We ran HSE06 on r2SCAN geometries on an In atom (with a share of the trapped electrons; neighbours O at 2.13, 2.24, 2.25, 2.26 and 2.31 Å; nearest metal In at 2.89 Å; 2.47 Å from the defect) at an O vacancy holding one H (charge -1; as H on metal; the missing O was bonded to 4 In; nearest metals In at 2.1 Å, In at 2.1 Å, In at 2.5 Å, In at 2.6 Å and In at 2.8 Å) in amorphous In-Ga-Zn-O (In:Ga:Zn = 3:1:1) (remark: such values missed their lab check, which had only other elements; a learned potential made the glass; it may ionize in a larger cell; metals trap two of the electrons, and in HSE06 such forms are almost never as stable as charge +1) and found that its ¹¹⁵In quadrupolar coupling constant C_Q is 189 MHz and its ηQ is 0.22.
We ran harmonic transition-state theory on RPBE//rev-vdW-DF2 on the reaction PtCl2(CO)2* → PtCl(CO)2* + Cl* on Si-terminated PtSi(011) (axes b < a < c) precovered with 5.7 Cl per nm² (1.58 nm² cell) (remark: the saddle has no imaginary mode on a rigid slab; the surface itself rearranges; the saddle is mainly another motion than the bond's breaking; may be too fast, as any rise to the separated fragments isn't counted) and found that its log10 of the reactive sticking probability at 300 °C, assuming no blocking by the layer is -38.1.
When Sb on the Ga site in zinc blende GaP [F-43m, #216] (charge -1, spin 1/2, about C3v symmetry, nucleus: Sb with 3 P at 2.59 Å, part of the defect and with the most spin) is calculated with r2SCAN on HSE06 geometries, the CQ(¹²¹Sb) is 385 MHz and the spin density integrated over the atom's Voronoi cell is 0.326 electrons.
When an ordered monolayer of the phosphonic acid C6H7O3P (R-PO(OH)2 → RPO3H* + ½ H2, R = phenyl) on (111) face of bare rhodium is calculated with r2SCAN+rVV10 on rev-vdW-DF2 geometries (remark: not checked against measurements; a small difference, which magnifies errors), the reaction energy per additional molecule as coverage goes from 3.22 to 4.02 nm⁻² (negative if favourable) is -2.6 eV and the reaction energy per additional molecule as coverage goes from 4.02 to 4.60 nm⁻² (negative if favourable) is -1.9 eV.
When the reaction Ga(C2H5)* + F* + C2H6(g) → Ga(C2H5)2* + HF(g) at a top Ga atom (originally bonded to 6 F) on GaF3(01-12) surface at a six-coordinate site (2.01 nm² cell) is calculated with RPBE//r2SCAN+rVV10 (remark: not checked against measurements; a state may be metastable), the reaction energy for uptake of the ligand is 1.40 eV.
We ran r2SCAN+rVV10 on W in place of Hf at the 180° domain wall on (100) in polar orthorhombic (Pca21) HfO2 (with the tetragonal pattern kept and the polar layers in register, charge +2, defect at (0, 0, 0) of the non-polar parent's cell, one defect per 51 Å² of wall) (remark: not checked against measurements; the fixed cell favours places midway through a step; uncorrected for its images' field, which can attract the wall) and found that its E_bind (defect–wall, positive when attractive) is 0.098 eV.
We ran PBEsol on r2SCAN+rVV10 geometries on ferroelectric orthorhombic (Pca2_1) Hf0.5Zr0.5O2(001) sandwiched between short-circuited Si-terminated CoSi2(001) electrodes (8 cation planes thick, ordered alloy, fluorite-type CoSi2 strained to fit the film, abrupt single-domain model, polarization counted from cubic fluorite, with 1/2 O removed and 1/2 N added for each outermost cation at its top interface, polarized toward the top interface) (remark: not checked against measurements; the electrode is strained by up to 5.1%) and found that its top-contact Schottky barrier for electrons minus that of the stoichiometric contact is 0.48 eV.
When the reaction 1/2 N2(g) → N(surface) on initially bare Nb(110), after adsorbing 3.3 N per nm² (0.92 nm² cell) is calculated with RPBE//r2SCAN+rVV10 (remark: r2SCAN+rVV10 missed its lab check), the average reaction energy from zero to this coverage is -2.25 eV and the mean ΔE_rxn from 1.1 nm⁻² up to this coverage is -2.20 eV.
We ran r2SCAN+rVV10 on a free-standing (112) film of 8 cation layers cut from tetragonal (P42/nmc) Hf0.5Zr0.5O2 (indexed on a 3.6 × 3.6 × 5.2 Å cell, Hf and Zr in alternate planes, with 3 HF taken up on each face per 37 Å² cell) (remark: not checked against measurements; it may have no barrier to the lower form; only metastable) and found that its tensile (+) or compressive (−) surface stress along the cell's 5.06 Å axis is 1.39 N/m, its surface stress perpendicular to the 5.06 Å cell edge (tensile positive) is 0.67 N/m and its shear surface stress abs(f12) (axis 1 along the 5.06 Å lattice vector) is 0.03 N/m.
When Cl hopping between interstitial positions in V2AlC [P63/mmc, #194] (at the highest saddle for diffusion within the (001) plane, Cl next to 3 V and 3 Al and 1 C) is calculated with DFT-r2SCAN, the energy ħω of the lower of the two Cl modes transverse to the diffusion path (frozen lattice) is 41 meV and the higher Cl vibrational frequency ħω normal to the jump path in a rigid host lattice is 46 meV.
When an O atom (bonded to 2 In and 2 Zn at 2.04 to 2.20 Å) in amorphous In-Ga-Zn-O (In:Ga:Zn = 2:1:3) (defect-free, quenched sample 5) is calculated with DFT-r2SCAN (remark: such values missed their lab check; a learned potential made the glass), the C_Q (e²qQ/h) of ¹⁷O is -2.84 MHz and the ηQ is 0.64.
We ran ωB97M-V/C-PCM//B3LYP-D4 on the cluster-model (Si10, H-capped, (111)-like) corner Si(OH)-Si bond under oxidation by H2O2 with HCl in aqueous solution (3 further explicit waters, etchant at 1 mol/L, its parts already together, multistep oxidation) (remark: this method missed its lab check) and found that its ΔG‡ at 25 °C (maximum rise in G from the reactants or any prior minimum) is 120.5 kJ mol⁻¹ and its per-bond log10 TST rate (rate in s⁻¹) for 1 M preassociated etchant at T = 25 °C is -8.3.
We ran DFT-PBEsol on the band of the rock of CH3 bonded to C (the 2nd highest in wavenumber of 4 such; 4 modes per cell) at the reacting site after the step N-H* + Mo(NtBu)2(NMe2)2 → N-Mo(NtBu)2(NMe2)* + HNMe2 on β-Si3N4(0001) with 6.0 NH2 and 6.0 NH per nm² (1.5 nm² cell) (remark: not checked against measurements; the product may have lower forms) and found that its surface-normal component of the infrared intensity per cell is 0.4 km/mol.
When an ordered monolayer of the phosphonic acid C10H6F17O3P (R-PO(OH)2 → RPO3H* + ½ H2, R = 1H,1H,2H,2H-perfluorodecyl) on (111) face of bare palladium (3.81 molecules per nm², 1 per cell) is calculated with optB88-vdW on rev-vdW-DF2 geometries (remark: not checked against measurements; r2SCAN+rVV10's magnetism here may be an artefact), the energy of reaction per attached molecule starting from the unfunctionalised substrate and the gas (negative if downhill) is -2.22 eV.
When the F-O complex (off-center substitutional F at the Ru site, interstitial O) in Ru [P63/mmc, #194] (96-site supercell, 2.15 Å apart, sharing no host neighbours, F beside 3 Ru, O beside 3 Ru) is calculated with DFT-r2SCAN, the change in relaxation volume upon pair formation is -4.1 Å3, the greatest distance moved by a host atom is 0.13 Å, the partial charge on fluorine from Bader analysis is -0.64 e, the d_min(F-Ru) is 2.06 Å, the F off-site displacement is 0.99 Å and the partial charge on oxygen from Bader analysis is -0.85 e.
When H2 adsorbed on Si-terminated Mo3Si(110) with 14.8 × 10¹⁴ atoms/cm² of predeposited Si (1.35 nm² cell) is calculated with rev-vdW-DF2 (remark: the layer has a lower arrangement that the search missed), the intramolecular H–H bond length of the adsorbed species is 0.75 Å.
When layered hexagonal phase of Al0.75Sc0.25N containing magnesium at 2.08% and zirconium at 2.08% of the cation sites, constrained to stay flat (stress-free, one quasi-random Al34Sc12ZrMgN48 cell) is calculated with r2SCAN+rVV10, the average Bader charge of Al is 2.51 e, the average Bader charge of Sc is 1.88 e, the average Bader charge of Mg is 1.70 e, the average Bader charge of Zr is 2.34 e and the average Bader charge of N is -2.33 e.
When the reaction Al(CH3)2Cl* → Al(CH3)Cl* + CH3* on Al/Ni-terminated NiAl(110) precovered with 7.5 CH3 per nm² (0.94 nm² cell) is calculated with harmonic transition-state theory on RPBE//rev-vdW-DF2 (remark: an adsorbed state may be short-lived; the layer has a lower arrangement that the search missed; the barrier may be far too high, as the path may not begin at the reactant's lowest pose; the saddle has no imaginary mode on a rigid slab; the layer rearranges into a higher form than its reference, and a lower one may exist; may be too fast, as any rise to the separated fragments isn't counted; the reactant is unbound in this method, so this means little), the log10 of the forward rate constant in s⁻¹ at 200 °C is -13.9, the log10 of the forward rate constant in s⁻¹ at 300 °C is -9.8 and the log10 of the forward rate constant in s⁻¹ at 400 °C is -6.9.
When substitutional Sn paired with Cl in an interstitial position in diamond cubic Si [Fd-3m, #227] (net spin 0 μB at charge +1 and 1 μB at charge 0) is calculated with HISS (remark: the pair isn't bound at some charges), the ΔQ (+1/0) is 4.36 amu^½ Å and the largest atom displacement on changing charge state, +1/0 is 0.61 Å.
When N on the O site paired with an Al monovacancy in theta-Al2O3 [C2/m, #12] (charge -3, spin 1/2, on the Al site with 4 O at a mean 1.77 Å and the O site with 3 Al at a mean 1.83 Å, about Cs symmetry, nucleus: O with 4 Al at 1.78 to 2.06 Å, 2.56 Å from the atom with the most spin) is calculated with PBEsol on HSE06 geometries, the ¹⁷O isotropic hyperfine coupling constant is -11.2 MHz, the electron–nuclear dipolar coupling constant T for ¹⁷O (A∥ = A_iso + 2T) is -3.78 MHz, the oxygen-17 quadrupole coupling constant (QCC) is -0.94 MHz and the spin density integrated over the atom's Voronoi cell is 0.022 electrons.
When Nb on Bi's site in BiSbTe3 [P2/m] (an ordered alloy, with the pure elements as reservoirs) is calculated with r2SCAN+rVV10 with HSE06 band edges (remark: an unsure finite-size correction; not checked against measurements), the defect formation energy E^f for a mid-gap Fermi level is 0.15 eV and the favored charge state for the Fermi level at the gap center is 1 e.
When zinc blende GaN:As with As on 2.08% of anion sites (stress-free, Ga48N47As cell) is calculated with DFT-r2SCAN (remark: not checked against measurements), the energy relative to the wurtzite-type (B4) structure is 10.9 meV per formula unit.
When one triplet O2 molecule in amorphous ZrSiO4 (at one cell's bottleneck, in a ring of 2 Zr, 4 Si and 6 O atoms, centred 1.7 Å from the nearest atom of the undisturbed glass, closest contact O to O 2.41 Å, at the transition state) is calculated with r2SCAN+rVV10 (remark: a learned potential made the glass; the search can miss sites where the gas takes an electron or reacts), the highest harmonic frequency of the guest (host atoms fixed) is 1570 cm⁻¹, the rigid-host harmonic frequency ω of guest mode 2 (in descending order of frequency) is 340 cm⁻¹, the 3rd highest harmonic frequency from the guest-only partial Hessian is 310 cm⁻¹, the harmonic wavenumber ν̃ of the 4th highest guest mode in a rigid glass matrix is 170 cm⁻¹ and the harmonic wavenumber ν̃ of the 5th highest guest mode in a rigid glass matrix is 160 cm⁻¹.
We ran ωB97M-V/SMD//B3LYP-D4 on the aqueous cleavage of the Si-O bond of Si(OH)3-OGe(OH)3 (a cluster model of SiGe's oxide) by F⁻ with NH4⁺ (3 further explicit waters, etchant at 1 mol/L, its parts already together, associative path) (remark: this method missed its lab check) and found that its relative Gibbs energy of the pre-reactive complex (25 °C, separated reactants as zero) is 2.2 kJ mol⁻¹, its activation free energy from the separated reactants to the first transition state (Si–F bond formation) at 25 °C is 31.3 kJ mol⁻¹, its ΔGIM relative to the sum of the isolated reactants (adduct intermediate, T = 25 °C) is 7.4 kJ mol⁻¹, its Gibbs energy at 25 °C of the second transition state, where the silicon–oxygen bond breaks, referenced to infinitely separated reactants is 41.6 kJ mol⁻¹ and its ΔG of the product complex vs. separated reactants (25 °C) is 15.5 kJ mol⁻¹.
We ran HSE06 on r2SCAN geometries on an O atom (of a hydroxyl; neighbours In at 2.16 Å (which has 5 O), In at 2.22 Å (5 O), Zn at 2.33 Å (5 O); H at 0.981 Å; 0.98 Å from the defect) at two interstitial H from a split H2 (charge 0; as one H on metal and a hydroxyl; the metals nearest to either H are Zn at 1.6 Å, In at 2.7 Å, In at 2.8 Å, Zn at 2.8 Å and In at 3.1 Å) in amorphous In-Ga-Zn-O (In:Ga:Zn = 2:1:2) (remark: such values missed their lab check; a learned potential made the glass) and found that its C_Q (e²qQ/h) of ¹⁷O is -5.47 MHz and its ηQ is 0.57.
When an O atom (bonded to 3 In and 1 Zn at 2.01 to 2.23 Å) in amorphous InGaZnO4 cooled from the melt at 3 K/ps (defect-free, quenched sample 6) is calculated with DFT-r2SCAN (remark: such values missed their lab check; a learned potential made the glass), the C_Q (e²qQ/h) of ¹⁷O is 2.52 MHz and the ηQ is 0.31.
We ran transition-state theory on HSE06-D3(BJ)//r2SCAN+rVV10 on the etch step (*O)3SiF + H2O(g) → (*O)2SiF(OH) + *OH (H2O breaking the Si-O back bond) on a-SiO2 with 4.1 F atoms/nm² (at the Si that starts bonded to F at 1.56, O at 1.61, O at 1.62 and O at 1.64 Å, whose 1.62 Å bond breaks, 1.45 nm² cell) (remark: r2SCAN+rVV10 missed its lab check on barriers; one patch of a glass that a learned potential made; one site of one small amorphous model; the surface is metastable, as it has a lower form) and found that its log10 of the rate of passage through the TS in s⁻¹ per free site from the gas-phase reactant at 1 Torr and 25 °C is -14.9, its log10 of the rate of passage through the TS in s⁻¹ per free site from the gas-phase reactant at 1 Torr and 250 °C is -7.7, its log10 of the rate of passage through the TS in s⁻¹ per free site from the gas-phase reactant at 1 Torr and 600 °C is -3.8, its log10 of the rate constant in s⁻¹ for passage from the adsorbed state through the TS at 25 °C is -8.5 and its log10 of the rate constant in s⁻¹ for passage from the adsorbed state through the TS at 250 °C is -0.1.
When an O atom (neighbours Ga at 1.88 Å (which has 5 O), Ga at 1.98 Å (6 O), In at 2.18 Å (5 O), In at 2.50 Å (4 O); 2.75 Å from the defect) at an O vacancy (charge 0; the missing O was bonded to 4 In; nearest metals In at 1.6 Å, In at 2.2 Å, In at 2.2 Å, In at 2.6 Å and In at 3.6 Å) in amorphous In-Ga oxide (In:Ga = 2:1) is calculated with r2SCAN with a full core hole (remark: such values missed their lab check; a learned potential made the glass), the O K-edge XAS onset shift vs. the same atom in the defect-free structure is -0.49 eV and the O K-edge NEXAFS centroid shift referenced to the same atom without the defect is -0.29 eV.
We ran ωB97M-V//ωB97X-D3(BJ) on the product complex of the gas-phase protolysis ScCp2Cl + HI → ScCp2I + HCl (singlet) (remark: not checked against measurements) and found that its H_rel (298 K, separated reactants as zero) is -36.9 kJ mol⁻¹.
We ran RPBE + transition-state theory with a kT/h prefactor on As_2O≡Ga• near Al2O3 on cation-terminated In0.5Ga0.5As(001) (0.5 Å into the In0.5Ga0.5As from interface 2, the lower cation-terminated (001) face of In0.5Ga0.5As against Al2O3, total charge 0, reaction: Ga• + H2S → Ga-SH + H) (remark: one path at one site in one model; the released atom ends up bonded, not free; not checked against measurements) and found that its log10(kf/s⁻¹) with zero-point energy correction at 125 °C is 2.8 and its log10(kf/s⁻¹) with zero-point energy correction at 400 °C is 7.2.
We ran DFT-HSE06 on Cr on the As site in alpha-As2Se3 (on the 4e site with 3 Se neighbours at a mean 2.42 Å, with the pure elements as reservoirs) (remark: a hybrid suits this metal reservoir poorly; not checked against measurements) and found that its defect formation energy E^f for a mid-gap Fermi level is -0.62 eV, its favored charge state for the Fermi level at the gap center is 0.00 e, its E_f(q = +1, EF = E_VBM) is -0.67 eV, its E_f(q = 0, EF = E_VBM) is -0.62 eV and its E_f(q = -1, EF = E_VBM) is 0.63 eV.
When substitutional In in C [Fd-3m, #227] (charge 0, spin 1/2, about C3v symmetry, nucleus: C with 4 C at 1.49 to 1.56 Å, 1.49 Å from the atom with the most spin, mean of 3 alike) is calculated with DFT-HSE06, the ¹³C hyperfine tensor eigenvalue with the smallest absolute value is -12.8 MHz, the intermediate-magnitude principal value of the ¹³C hyperfine tensor is -18.9 MHz, the largest-magnitude principal component of the carbon-13 HFC tensor is -20.6 MHz and the core polarisation term of the ¹³C isotropic HFCC is -0.11 MHz.